Simulation summary

compound, case, functional, remark, "segregation energy at the most stable site, relative to a substitutional site in bulk Ru (negative = favorable segregation) [eV]"
Sn at the (11-22)[1-100] symmetric tilt grain boundary in hcp Ru, one solute atom per 0.95 nm², r²SCAN, this method missed its lab check, -0.56